First-principles data

MoCu3 (P63/mmc) by r2SCAN -> formation energy per atom 0.37 eV atom⁻¹
HfAg (#129) by r2SCAN -> bulk modulus B 129 GPa
SrCu2O3 (Cmmm), -3% uniaxial strain along [001] by r2SCAN -> longest Cu bond length in the first coordination shell 1.970 Å, mean ε_trans 0.276 %
Pu4SeS3 (#221), +0.8% isotropic strain within the (001) plane by LDA -> volume 21.3 Å3/atom
TaNb3P4 (P21/m), at 3 GPa by PET-OMat-S (machine-learned potential) -> volume 16.3 Å3/atom
Al2Si4Se11 (#2) by rev-vdW-DF2 -> harmonic mean of the directional hole effective masses 1.501 m_0
YGeTaO6 (P312), -3% biaxial strain in the (0001) plane, other dimensions held by mBJ -> computed direct band gap 5.516 eV
WInO4 (#164) by HSE06 -> volume 19.0 Å3/atom
Pt3Ag5 (Cmmm), +6.75% shear strain between [100] and [010] by HSE06 -> DOS within ~0.2 eV of EF 0.356 states/eV per atom, strain energy Es 14.52 meV atom⁻¹, shear stress σs 4.096 GPa
SnNS3 (#148) by rev-vdW-DF2 (remark: doubtful: it relaxed to a cell whose proportions differ from the given one's by over 8%) -> formation energy per atom 0.12 eV atom⁻¹
CoNiV2Sb4 (#164) by PBEsol+DMFT -> long-time d-shell moment in the paramagnet (maximum over sites) 0.684 μB, instantaneous d-shell moment (maximum over sites) 2.117 μB, QP mass enhancement 1.532
Mn3Co5 (#25) by PBEsol -> net magnetic moment μ 0.22 μ_B/atom